{"compound": "(110)-oriented YPtPdIn surface", "space_group": "F4̄3m, No. 216", "system": "9.5 Å thick layer", "method": "DFT-PBEsol", "work function [eV]": 3.7}
{"compound": "CoNi2B", "space_group": "Cmcm", "method": "DFT-HSE06", "remark": "doubtful: it includes the strain energy of another functional's geometry", "formation energy [eV per atom]": -0.2}
{"compound": "Mg₂ZnCoF₈", "space_group": "P1̄, No. 2", "method": "DFT (LDA)", "remark": "doubtful: it includes the strain energy of another functional's geometry", "formation energy [eV per atom]": -2.9}
{"compound": "Ta₂W₂VC₅", "space_group": "I4/mmm, No. 139", "system": "v_W× center, supercell of 50 atoms", "method": "DFT-r2SCAN", "density of states within about 0.4 eV of the Fermi level [states/eV per atom]": 0.383, "spin polarisation near the Fermi level [%]": 3.50, "net spin moment of the cell [μB]": 1.34, "largest spin moment on one atom [μB]": 1.058}
{"compound": "(112̄0)-oriented ordered Cd₀.₄Zn₀.₆Se surface", "space_group": "R3m, No. 160", "system": "4.1 Å thick layer", "method": "DFT-PBEsol", "surface energy [J/m²]": 0.3}
{"compound": "(100)-oriented Ba₂CdBi₂ surface", "space_group": "Cmc2₁, No. 36", "system": "5.0 Å thick layer", "method": "HSEsol", "computed smallest direct gap [eV]": 1.353}
{"compound": "Al9NiPt5", "space_group": "R3", "method": "DFT-r2SCAN", "formation energy [eV per atom]": -1.0}
{"compound": "Ba₂TiNbO₆", "space_group": "P4/mmm, No. 123", "method": "DFT-PBEsol", "computed band gap [eV]": 0.0}
{"compound": "(100)-oriented Pd₂CuAl surface", "space_group": "I4/mmm, No. 139", "system": "12.0 Å thick layer", "method": "vdW-DF2", "work function [eV]": 4.6}
{"compound": "WSi₂C₃", "space_group": "P3m1, No. 156", "system": "N_C center (next to 4 Si), 1 out of 12", "method": "BEEF-vdW", "density of states within about 0.4 eV of the Fermi level [states/eV per atom]": 0.361}
{"compound": "tungsten monoboride", "system": "(100) thin film, roughly 10 Å in thickness, outermost W sites occupied by V", "method": "DFT-r2SCAN", "density of states within about 0.2 eV of the Fermi level [states/eV per atom]": 0.410, "spin polarisation near the Fermi level [%]": 4.81, "largest spin moment on one atom [μB]": 1.248}
{"compound": "HfPt₃Pd₄", "space_group": "Immm, No. 71", "method": "r2SCAN+SOC", "density of states within about 0.2 eV of the Fermi level [states/eV per atom]": 0.807}
{"compound": "(010)-oriented AgBi₂S₃Cl surface", "space_group": "P2₁/m, No. 11", "system": "9.9 Å thick layer", "method": "HSE06@PBE", "ionization potential [eV]": 5.9}
{"compound": "Ni₂AuInSb", "space_group": "P3m1, No. 156", "method": "DFT-HSE06", "remark": "doubtful: it includes the strain energy of another functional's geometry", "formation energy [eV per atom]": -0.2}
{"compound": "B2 RuAl", "space_group": "Pm-3m", "system": "Ti substituting for Ru, 1 in 16", "method": "r2SCAN+SOC", "density of states within about 0.4 eV of the Fermi level [states/eV per atom]": 0.630}
{"compound": "(010)-oriented strontium zirconium selenide surface", "space_group": "Pnma, No. 62", "system": "5.9 Å thick layer", "method": "DFT-r2SCAN", "surface energy [J/m²]": 0.7}